First-principles data

According to DFT (LDA), the 8-formula-unit perovskite SrHfO<sub>3</sub> cell containing 1 Sc in place of Hf and 1 H on interstitial sites (0 K clamped monodomain response, lowest-energy atomic arrangement found, zero-stress geometry in P1, axes a<sub>pc</sub> ≤ b<sub>pc</sub> ≤ c<sub>pc</sub>) (remark: not checked against measurements) has an effective dielectric constant along the c axis over a ±1 MV/cm field range of 28.9, a P<sub>ind</sub> along c (E = 1 MV/cm) of 2.47 μC cm⁻² and a stored energy density U under an electric field of 1 MV/cm along c of 1.23 J/cm³. According to DFT (r2SCAN), wurtzite GaN with silicon substituted on 12.5% of cation sites and a compensating cation-vacancy concentration of 4.17% of cation sites (unstressed, disorder represented by a single Ga<sub>40</sub>Si<sub>6</sub>N<sub>48</sub> quasirandom cell) (remark: not checked against measurements) has an electromechanical coupling coefficient k_t² of 1.6 %.